Simulation summary

[r2SCAN] AsSTm (Pnma): wavelength at the reflectance minimum = 420 nm, reflectivity at the bottom of the spectral dip = 31 %
[r2SCAN] Y3Zn2Ga9 (Immm): wavelength at the reflectance minimum = 430 nm, reflectivity at the bottom of the spectral dip = 61 %
[r2SCAN+rVV10] Sr2PtCu (R3m): wavelength at the reflectance minimum = 490 nm, reflectivity at the bottom of the spectral dip = 33 %
[r2SCAN] AuSiY2 (Amm2): wavelength at the reflectance minimum = 690 nm, reflectivity at the bottom of the spectral dip = 47 %